- a bilayer of α-In2Se3-type Ga2Te3 (fourfold side down) in AbBcA BcCaB stacking, sites lettered from the bottom, anions in capitals: r²SCAN+rVV10 (remark: rough, as the gap is nearly or fully closed; a layer's own planes slip at some shifts, so it may keep its form only by symmetry) interlayer distance between facing atomic planes 3.414 Å, frequency of the shearing vibration between rigid layers 11.7 cm^-1, out-of-plane rigid-layer mode frequency 18.3 cm^-1
- single interstitial P atom in a-Ta$_{50}$C$_{25}$N$_{25}$, atom relaxed after insertion at the largest voids, unweighted mean over sites: PBEsol on r²SCAN geometries (remark: not checked against measurements; a learned potential made the glass; the glass settled further at some sites) incorporation energy with respect to bulk P 0.09 eV
- HfC (Fm-3m), point defect Cl$_\text{i}$, Cl on the C site with the host atom pushed off it, p(Cl$_2$) = 1 bar, assuming no compound formation: r2SCAN meta-GGA (remark: not checked against measurements) log10 of the chlorine solubility (atoms per host atom) at 100 °C -60.8, log10 of the chlorine solubility (atoms per host atom) at 400 °C -35.3, log10 of the chlorine solubility (atoms per host atom) at 800 °C -23.5
- Ti impurity at the Σ9 (221)[1-10] symmetric tilt grain boundary in face-centered cubic Ir, area per solute atom of 0.89 nm²: r2SCAN meta-GGA (remark: this method missed its lab check) energy change on moving the solute from a substitutional site in bulk Ir to the most stable segregation site -0.23 eV
- 4H-SiC (P63mc), C on Si's site next to a vacancy of Si, on the hexagonal site of Si and the quasi-cubic site of Si, net spin 0 μB at charge 0 and 1 μB at charge -1, in a metastable form at charge -1: HSE06 hybrid DFT (remark: the spin is unsure; may be a broken-symmetry spin state; from an extrapolated curve; such barriers missed their lab check, and real ones can be far lower) classical barrier for hole capture at charge state -1 (configuration-coordinate diagram) 1.37 eV
- diamond(100)-(2×1), with one H on each dimer atom, after adsorbing 2.0 O per nm², 1.01 nm² slab cell: HSE06//r²SCAN+rVV10 (remark: a rebuilt layer, which a real surface needn't reach; r2SCAN+rVV10 missed its lab check on level shifts) E$_{vac}$(modified) − E$_{vac}$(unmodified), each relative to the potential deep in the slab 0.34 eV
- Zr(MeCp)(CH3) adsorbed on Si-terminated ZrSi2(021) (axes c < a < b): optB88-vdW//rev-vdW-DF2 (remark: the same calculation in rev-vdW-DF2 missed its lab check) formation energy referenced to solid Zr and gas-phase CH$_4$ and H$_2$ 3.88 eV
- TeH(NiPr$_2$)⁻(g, loosely bound complex) → TeH⁻(g) + NiPr$_2$(g): ωB97M-V//ωB97X-D3(BJ) (remark: not checked against measurements) dissociation energy at 0 K 0.41 eV
- zinc-blende GaAs (F-43m), Mg on Ga's site next to interstitial Li, charge 0, atom: Mg with 4 As at 2.52 to 2.60 Å and 1 Li at 2.89 Å, part of the defect: r2SCAN meta-GGA net Bader charge on Mg in the ground state 1.53 e
- α-cristobalite SiO$_2$ (101) with a trimethylsiloxy grafting density of 2.4 nm⁻² and a surface OH density of 2.4 nm⁻², N atom (in a molecule with no bond to the surface; bonded to 2 N; accepting an H bond from O) of intact adsorbed benzotriazole, coverage 0.61 × 10¹⁴ cm⁻²: r²SCAN ΔSCF on r²SCAN+rVV10 geometries (remark: not checked against measurements; one of several forms of this termination) core-level N 1s binding-energy shift (relative to N bonded to 2 N in gaseous benzotriazole) -0.59 eV, initial-state part of the N 1s shift (relative to N bonded to 2 N in gaseous benzotriazole) 0.39 eV, final-state (screening) part of the N 1s shift (relative to N bonded to 2 N in gaseous benzotriazole) -0.98 eV
- 8-formula-unit BaZrO$_3$ perovskite supercell with 1 La substituted for Ba and 1 N for O, most stable of the configurations tested, unstressed, C2 space group: r²SCAN+rVV10 (remark: not checked against measurements) maximum displacement d$_{max}$ of O from its ideal site 0.40 Å, maximum displacement d$_{max}$ of N from its ideal site 0.37 Å
- gaseous GaCp3, name: tris(cyclopentadienyl)gallium: G0W0@ωB97X-D3(BJ)//ωB97X-D3(BJ) (remark: not checked against measurements) vertical ionization energy from occupied level 8 (counted from the HOMO, degenerate levels as one) 13.6 eV, vertical ionization energy from occupied level 9 (counted from the HOMO, degenerate levels as one) 13.8 eV, vertical ionization energy from occupied level 10 (counted from the HOMO, degenerate levels as one) 14.8 eV, vertical ionization energy from occupied level 11 (counted from the HOMO, degenerate levels as one) 17.1 eV, vertical ionization energy from occupied level 12 (counted from the HOMO, degenerate levels as one) 17.8 eV, vertical ionization energy from occupied level 13 (counted from the HOMO, degenerate levels as one) 22.0 eV
- protolytic cleavage of a ligand from Co(CH$_2$CHCH$_2$)(CO)$_3$ by (CH$_3$)$_3$CNH$_2$ yielding Co((CH$_3$)$_3$CNH)(CO)$_3$ and CH$_3$CHCH$_2$ in the gas phase: r²SCAN-D4//ωB97X-D3(BJ) (remark: the same calculation in ωB97M-V missed its lab check on transition metals' reaction enthalpies; a ground state's spin is unsure) heat of reaction ΔH at 298 K 93.1 kJ/mol
- hydroxylated (001) face of monoclinic-phase ZrO$_2$ with bridge-bonded OH at an areal density of 7.5 nm⁻², band of the antisymmetric Zr-O stretch of OH bonded to two Zr (2 modes per cell) at the reacting site after the step O-H* + MoO2Cl2 → O-MoO2Cl* + HCl, 1.1 nm² per periodic cell: DFT (PBEsol) (remark: such values missed their lab check in r2SCAN+rVV10; the product may have lower forms; less sure, as it couples to atoms that were held) intensity-weighted band center in the harmonic approximation 508 cm^-1
- oxidation by aqueous H$_2$SO$_5$ of the Si–Si bond in silicon modeled as a SiH$_2$(OH)–SiH$_3$ cluster, stepwise oxidation mechanism, with 3 additional explicit waters, etchant as a preformed complex at 1 M: LC-ωPBE-D3(BJ)/SMD//B3LYP-D4 (remark: this method missed its lab check) Gibbs free energy barrier at 25 °C (largest rise from the reactants or any preceding minimum) 103.7 kJ/mol, log10(k$_{Eyring}$/s⁻¹) per bond at 25 °C with 1 mol/L pre-associated etchant -5.4
- SiH$_3$(ads) on CoSi$_2$(111) (Si-term., 5.4 CH$_3$/nm² preadsorbed), slab cell with a surface area of 1.12 nm²: rev-vdW-DF2 (remark: this method missed its lab check on clean surfaces; the surface itself rearranges) formation energy ΔE$_f$ with respect to gaseous SiH$_4$ and H$_2$ -0.72 eV, change in E$_{ads}$ with respect to the pristine surface (positive = less strongly bound) 0.16 eV
- bilayer of α-In2Se3-type In2S3 (fourfold side down) on α-In2Se3-type In2S3 (fourfold side up) in AcBbA AbBcA stacking, -4% in-plane biaxial strain, sites labeled bottom to top, uppercase for anions and lowercase for cations: optB86b-vdW (remark: not checked against measurements; a layer's own planes slip at some shifts, so it may keep its form only by symmetry) ΔE relative to AcBbA BcCaB stacking 74.69 meV per unit cell, interlayer distance between facing atomic planes 3.652 Å
- monoclinic HfO$_2$, Sn$_\text{Hf}$-Sn$_\text{Hf}$ pair, charge +1, spin 1/2, about C1 symmetry, nucleus: Sn with 7 O at 2.03 to 2.36 Å, part of the defect, 2.17 Å from the atom with the most spin: HSE06 hybrid DFT (remark: the isotropic part lacks core polarization) Fermi contact term of the ¹¹⁹Sn hyperfine interaction 123 MHz, anisotropic ¹¹⁹Sn hyperfine coupling constant b (A∥ = a + 2b) 5.13 MHz
- orthorhombic Sb$_2$S$_3$, point defect Cd$_\text{Sb}$, Wyckoff position 4c, coordinated by 6 S at an average distance of 2.84 Å: HSE06 hybrid DFT (remark: not checked against measurements) q$_{max}$ (stable charge states) 1 e, q$_{min}$ (lowest stable charge state) -1 e
- a-Ga-Zn-O (cation ratio Ga:Zn = 1:2), Zn atom (bonded to 4 O; 3.21 Å from the defect) at an O vacancy holding one H (charge -1; as H on metal; the missing O was bonded to 1 Ga and 2 Zn; nearest metals Zn at 1.4 Å, Ga at 1.6 Å, Zn at 2.3 Å, Zn at 3.2 Å and Zn at 3.3 Å): r2SCAN meta-GGA (remark: not checked against measurements; a learned potential made the glass; metals trap two of the electrons, and in HSE06 such forms are almost never as stable as charge +1; without the cell's charged background, about 0.2 eV higher per unit of positive charge; with the core hole its sign may differ) initial-state ΔBE(Zn 1s) vs. the Zn mean in the defect-free film -0.20 eV, initial-state chemical shift of the Zn 1s XPS binding energy from the same atom's defect-free value 0.02 eV
- third transition state in the aqueous cleavage of the Zr-O bond of ZrF3-OSi(OH)3 (a cluster model of a silicate of Zr) by HF, 3 further explicit waters, etchant at 1 mol/L, a path on which the metal first binds the new group; at this point: Zr-O breaks: ωB97M-V/SMD//B3LYP-D4 Wiberg index of the scissile Zr–O bond to the leaving group 0.09, charge of the central Zr in Knizia's intrinsic atomic orbital scheme 1.91 e, q$_{IAO}$(leaving O) -0.90 e
- a-Ga-Zn-O (cation ratio Ga:Zn = 2:1), Ga atom (bonded to 4 O; 2.80 Å from the defect) at an O vacancy holding two H (charge 0; as two H on metals; the missing O was bonded to 2 Ga and 1 Zn; nearest metals Ga at 2.0 Å, Zn at 2.0 Å, Ga at 2.3 Å, Ga at 3.2 Å and Ga at 3.2 Å): LAK on r²SCAN geometries (remark: such values missed their lab check; a learned potential made the glass) gallium-71 quadrupolar coupling C_Q -19.2 MHz
- Al(dmap)I2 adsorbed on Al/Cu-terminated θ-CuAl2(101), dmap: 1-dimethylamino-2-propoxide: rev-vdW-DF2 (remark: some starts fell apart, so it may be short-lived) Al–O bond length in the adsorbate 1.84 Å, C–O bond length in the adsorbate 1.46 Å, longest intra-adsorbate C-N bond length 1.50 Å, longest intra-adsorbate Al-I bond length 2.81 Å
- ordered Hf$_{0.5}$Zr$_{0.5}$O$_2$ (Pc), W$_\text{Hf}$-Si$_\text{Hf}$ pair, polar orthorhombic phase, Hf and Zr in alternate (001) planes, charge +1, spin 1/2, about C1 symmetry, nucleus: Zr with 7 O at 2.05 to 2.26 Å, 3.38 Å from the atom with the most spin: HSE06 hybrid DFT (remark: hardly checked against measurements for such a metal; the isotropic part is numerically unsure by about 3 MHz; the isotropic part lacks core polarization) zirconium-91 principal hyperfine coupling (smallest in magnitude) -17.7 MHz, intermediate-magnitude principal value of the ⁹¹Zr hyperfine tensor -19.2 MHz, zirconium-91 principal hyperfine coupling (largest in magnitude) -20.5 MHz
- parallel bilayer of CdI2-type ZnBr2 on GaSe sliding from AbbA BcA to AbbA CaB stacking, stacking written from the bottom layer up, anion sites capitalized, lattice mismatch fully accommodated by strain: r²SCAN+rVV10 (remark: not checked against measurements) lattice constant a 3.741 Å, in-plane biaxial strain of the GaSe layer -0.26 %, biaxial strain of the CdI2-type ZnBr2 layer 0.46 %, change in the electrostatic potential discontinuity, top-side minus bottom-side vacuum 18.0 mV, 2D ferroelectric polarization (half the magnitude of the out-of-plane dipole change per area on switching) 0.080 pC/m, interlayer binding energy (in AbbA BcA stacking) 13.62 meV/Å²
- bare (110)-oriented tantalum surface, Cl atom (bonded to 4 Ta of the surface; one of 2 alike) of the adsorbed product of the step TiCl3* → TiCl2* + Cl* (earlier: TiCl4 dissociates at its bond to Cl), coverage 0.81 × 10¹⁴ cm⁻²: PBEsol ΔSCF on r²SCAN+rVV10 geometries (remark: its lab check passed, but had no case like this; may be in another magnetic state; the product may have lower forms) BE(Cl 2p3/2) relative to the Fermi edge with single-line experimental calibration 199.92 eV
- gas-phase ligand exchange between TiF$_4$ and GeH$_4$ to form TiHF$_3$ and GeH$_3$F: transition-state theory with Eckart tunneling on CCSD(T)//ωB97X-D3(BJ) (remark: not checked against measurements; its basis overbinds saddles with such heavy atoms, so the barrier is probably too low) log₁₀ of the second-order rate constant (cm³ molecule⁻¹ s⁻¹) in the infinite-pressure limit at 100 °C -32.0, log₁₀ of the second-order rate constant (cm³ molecule⁻¹ s⁻¹) in the infinite-pressure limit at 200 °C -27.8, log₁₀ of the second-order rate constant (cm³ molecule⁻¹ s⁻¹) in the infinite-pressure limit at 300 °C -25.0, log₁₀ of the second-order rate constant (cm³ molecule⁻¹ s⁻¹) in the infinite-pressure limit at 400 °C -23.1
- W(110) with no preadsorbed species, gain peak (mostly the umbrella of CH3 bonded to Si) in the infrared difference spectrum (after less before, reacting groups only, field normal to the surface, 20 cm-1 line width) of the step SiMe3(NMe2) → SiMe3* + NMe2*, 1.1 nm² per periodic cell: r²SCAN+rVV10 (remark: such values missed their lab check in r2SCAN+rVV10; the product may have lower forms) harmonic frequency 1229 cm^-1
- Te-doped AlSb (F-43m, 5.4×10²⁰ cm⁻³, 3.12% of Sb sites substituted), regular array of uncharged dopant atoms, r2SCAN+rVV10-optimized cell of the undoped host, spin-orbit effects omitted: HSE06 on r²SCAN geometries (remark: not checked against measurements) undoped-host L-valley offset E$_L$ − E$_c$ 0.191 eV, doping-induced shift of the L valley relative to the conduction band edge 0.015 eV, Γ-valley energy relative to the conduction band minimum in the undoped host 0.527 eV, dopant-induced change in the offset of the zone-center conduction valley from the band edge -0.014 eV
- amorphous In-Zn oxide (In:Zn = 1:2), In atom (bonded to 5 O; 3.64 Å from the defect) at interstitial H (charge +1; as a hydroxyl; nearest metals Zn at 2.3 Å, Zn at 2.4 Å, In at 2.5 Å, Zn at 2.5 Å and Zn at 2.6 Å): r2SCAN meta-GGA (remark: such values missed their lab check, which had only other elements; a learned potential made the glass) C_Q(¹¹⁵In) 115 MHz, quadrupolar asymmetry 0.34
- bare Al(111), reaction WCl4* → WCl3* + Cl* (further dissociation; following WCl5 → WCl4* + Cl*; the grafted W is bonded to four Al of the surface), 1.10 nm² cell: r²SCAN+rVV10 ZPE contribution to the reaction energy ΔE -0.02 eV
- rhombohedral LaAlO$_3$ (R-3c), V$_\text{La}$-Si$_\text{Al}$ pair, most favourable atomic arrangement for each defect charge: HSE06 hybrid DFT (remark: rough, as the host's stress is far from linear; the supercell may bias an open shell's anisotropy; not checked against measurements) lowest of the three principal elastic dipole components, charge -1, Fermi level pinned to the VBM (positive = lattice dilation) -12.6 eV, intermediate principal value of the elastic dipole tensor (positive = expansive) for charge state -1, Fermi level at the VBM -6.5 eV, largest eigenvalue of the defect force-dipole tensor at charge -1, with the Fermi level at the valence band edge (positive when the defect expands the lattice) -4.1 eV